RPBE//rev-vdW-DF2 run on the reaction CH3OH* → CH3O* + H* on Mo(110) precovered with 7.1 F per nm², 1.12 nm² cell (remark: the barrier may be too high, as the path starts above the reactants' lowest state; the layer rearranges into a higher form than its reference, and a lower one may exist) finished: intrinsic activation energy of the surface step, from the adsorbed reactant = 0.63 eV, reverse E_a relative to isolated adsorbed products = 1.52 eV, E_TS(covered) − E_TS(clean), both relative to the gas phase = 0.38 eV
RPBE//rev-vdW-DF2 run on reaction Ru(C6H6)(chd)* → Ru(cyclo[CCHCHCHCHCH])(chd)* + H* on Ru(0001) precovered with 7.5 O per nm², 1.59 nm² cell, chd: 1,3-cyclohexadiene (remark: the barrier may be too high, as the path starts above the reactants' lowest state; the reactant is unbound in this method, so this means little) finished: intrinsic activation energy of the surface step, from the adsorbed reactant = 0.85 eV